Computed values

[rev-vdW-DF2] NiI on Si-terminated NiSi₂(111): minimum bond length from adsorbed-species nickel to surface silicon = 2.23 Å, nearest-neighbour distance from adsorbate Ni to surface Ni = 2.56 Å, minimum bond length from adsorbed-species iodine to surface silicon = 2.69 Å, d(Ni–I) in the adsorbate = 2.63 Å
[rev-vdW-DF2] Ni(CH₃N(CH₂)CH₂CH₂N(CH₃)CH₃) adsorbed at the Ni/Si-terminated (111) face of NiSi: minimum bond length from adsorbed-species nickel to surface silicon = 2.25 Å, nearest-neighbour distance from adsorbate Ni to surface Ni = 2.51 Å, minimum bond length from adsorbed-species carbon to surface silicon = 1.92 Å, max. C-N bond length (adsorbate) = 1.49 Å, carbon–carbon bond length in the adsorbate = 1.53 Å, d(Ni–N) in the adsorbate = 2.05 Å
[rev-vdW-DF2] Ni(CH₂CHCH)/δ-Ni₂Si(100) (Ni-terminated, axes b < a < c): minimum bond length from adsorbed-species nickel to surface silicon = 2.25 Å, nearest-neighbour distance from adsorbate Ni to surface Ni = 2.51 Å, minimum bond length from adsorbed-species carbon to surface nickel = 1.95 Å, minimum bond length from adsorbed-species carbon to surface silicon = 2.23 Å, minimum bond length from adsorbed-species hydrogen to surface nickel = 1.75 Å, max. Ni-C bond length (adsorbate) = 2.21 Å